{"formula": "GeN2SiV4(11-20) surface", "sg": "P-6m2", "case": "d_slab = 5.9 Å", "xc": "HSE12s", "remark": "doubtful: it includes the strain energy of another functional's geometry", "specific surface energy [J/m²]": 1.92}